formula	symmetry	case	functional	remark	result
Cr2CSn	P6_3/mmc	-	DFT-HSE06	doubtful	atomic volume 14.3 Å3/atom
YPbO2Cl	I4mm	-	DFT-r2SCAN	-	atomic volume 19.5 Å3/atom
CoNiAs	P-62m	-	DFT-HSE06	-	E_f -0.05 eV/atom
ordered Zr0.5Ti0.5TaNb2Ge2	I4mm	-	DFT-HSE06	-	atomic volume 17.3 Å3/atom
ordered Ba0.25Ca0.75Se	P4/mmm	at 4 GPa	DFT-HSE06	-	calculated energy band gap 2.67 eV
MgPb4SSe4	R3m	-	vdW-DF2	-	E_f -0.68 eV/atom
Cu2Sb-type manganese aluminum germanide	P4/nmm	at 10 GPa	DFT-PBEsol	-	wavenumber of the lowest-lying optical phonon at the Brillouin zone centre (negative if imaginary) 134.8 cm⁻¹
MoPt3	Pmmn	-1.6% biaxial strain in the (100) plane	DFT-PBEsol	without LO-TO splitting	maximum zone-center phonon frequency (no LO-TO splitting) 212 cm⁻¹
Ag2CuVTe4	P-42m	-	PET-MAD-S 1.6 (machine-learned potential)	-	elastic tensor component C44 11.26 GPa; Poisson's ratio (Voigt–Reuss–Hill average) 0.287; longitudinal sound speed in the polycrystalline material 2.440 km/s; polycrystalline shear wave velocity 1.333 km/s; elastic-constant Debye temperature TD 141.3 K
Ti3TaC	Pm-3m	-	DFT-r2SCAN	-	atomic volume 15.0 Å3/atom
Ni4InGe3	Im-3m	-	DFT-HSE06	without LO-TO splitting	maximum zone-center phonon frequency (no LO-TO splitting) 245 cm⁻¹
KSeO4	P-1	-	DFT-HSE06	-	atomic volume 18.3 Å3/atom